According to DFT (r2SCAN), SrPd2Cd2 (space group P4/nmm) has a volume of 22.9 Å³ per atom.
According to r2SCAN, of the electrons alone, at long wavelengths, Ba₂Ca(BO₃)₂ (space group R3̄m, #166) has a refractive index of 1.801 and a birefringence of 0.128.